Calculated properties

* Ga₂O₃ (space group C2/m, #12), β-gallia-type structure, axes b < c < a, β = 104°, in compression along [001], other stresses relaxed: DFT-r2SCAN stiffness of the softest long-wavelength acoustic mode at 10% compressive strain 8.6 GPa
* non-crystalline ZrSiO₄, reaction Si-O + H2 → Si-H + H-O of one molecule with one Si-O bond, at one 1.65 Å bond picked as typical, with the attacked Si bonded to 4 O, and the leaving O to 1 Si and 2 Zr at angles of 98° and 139° to the bond: rev-vdW-DF2 on r2SCAN+rVV10 geometries (remark: barely checked against measurements; a learned potential made the glass; probably about 0.2 eV too low, to judge by coupled cluster on molecules; the search is unsure in glasses with a metal; includes the molecule's move from another atom, where it may react more easily; the attacked bond doesn't fully break) activation energy Ea from the lowest-energy pre-reaction state at the bond 2.19 eV